According to r²SCAN, the (210) surface of KClO4 (space group Pnma) has an ionisation energy of 7.80 eV.
According to r²SCAN, the (111) surface plane of CaYBiSe4 (space group P2/m) has an ionisation energy of 4.83 eV.
According to r²SCAN, the (010) surface of AgCdGaSe3 (space group Cm) has an ionisation energy of 5.73 eV.
According to r2SCAN+U, the (001) surface plane of Bi4Cu3V2O14 (space group P-1) has an ionisation energy of 6.35 eV.